Compound; Symmetry; Case; Method; Result
Hf3N; R-3c; -; r2SCAN; density of states within about 0.4 eV of the Fermi energy 0.597 states/eV per atom
Co2Al2SiGe; P4/nmm; 2 + 2 superlattice; WC; density of states within about 0.4 eV of the Fermi energy 0.525 states/eV per atom
CdHgSe2; P-4m2; 1 + 1 superlattice; CHGNet 0.3.0 (machine-learned potential); "GH 3.91 GPa; Hill Young's modulus EH 11.38 GPa; Poisson's ratio νH in the Hill approximation 0.455; longitudinal wave speed cL in a polycrystal 2.698 km s⁻¹; transverse sound velocity vt of the polycrystalline aggregate 0.779 km s⁻¹; Debye temperature from elastic wave velocities 84.81 K"
A15 Cr3Rh; -; -; MACE-MPA-0 (machine-learned potential); formation enthalpy 0.06 eV/atom